Computed values

[r2SCAN+rVV10] non-crystalline silicon (density 2.402 g/cm³) (remark: a learned potential made the glass): Young's modulus = 127 GPa, mean coordination = 4.00, mean bond length = 2.338 Å, formation energy = 0.234 eV/atom, pressure = 2.8 GPa